Within r²SCAN, the 18 In atoms in a-In–Ga–Zn–O with cation ratio In:Ga:Zn = 1:1:2 (quenched structure 8, no defects) (remark: not checked against measurements; a learned potential made the glass) is found to have a standard deviation over atoms of the initial-state In 1s shift of 0.27 eV, a lowest initial-state In 1s binding-energy shift (relative to their mean) of -0.57 eV and a highest initial-state In 1s binding-energy shift (relative to their mean) of 0.45 eV.